Calculated properties

Zr2WOs3 (space group R-3m) by r2SCAN -> volume 17.2 Å³/atom
Ni6PtO8 (space group Fm-3m) by r2SCAN -> energy of formation -1.04 eV/atom
SrCa3Se4 (space group R-3m) by r2SCAN+rVV10 -> energy of formation -2.34 eV/atom
CdIn2SnP4 (space group I-42m) by DD-r2SCANH with spin-orbit coupling -> computed band gap 1.40 eV
SrYAl3O7 (space group Cmm2), site: Sr by r2SCAN+U, at the ground state's structure -> estimated depth of Ce³⁺'s 5d level below the conduction band 0.68 eV
MnIn23As7TeSe24 (space group Cm), (010) surface by r2SCAN+rVV10 -> surface energy 0.54 J/m2
Ba2CaPd3O6 (space group Fmmm) by r2SCAN+rVV10 -> energy of formation -1.93 eV/atom
NaYBr4 (space group P2/c) by HSE06 -> computed band gap 5.08 eV
Bi2Ir3Te9 (space group Cmcm) by r2SCAN -> computed band gap 0.00 eV
BaLaAlTiO6 (space group F-43m) by HSE06 -> energy of formation -3.28 eV/atom
Au2InTe6 (space group P-31m), (0001)-oriented surface by r2SCAN -> surface energy 0.11 J/m2
Y8Rh3Pd21 (space group P-6m2) by r2SCAN -> net moment 0.00 μB/atom
Li2Mg2Hg3Al2S9 (space group P1), (1-10)-oriented surface by r2SCAN+rVV10 -> surface energy 0.67 J/m2
Bi2HgO2SeS (space group Pmm2) by r2SCAN -> density 8.92 g/cm³, energy above competing phases 20 meV/atom, cohesive energy 3.11 eV/atom
SrTh(BO3)2 (space group Pmn21) by HSE06 -> electronic permittivity 3.23, lowest optical vibration at Γ 53 cm⁻¹, highest vibration at Γ, with the longitudinal shift 1445 cm⁻¹
Ca4TeO7 (space group P21) by HSE06 -> energy of formation -2.49 eV/atom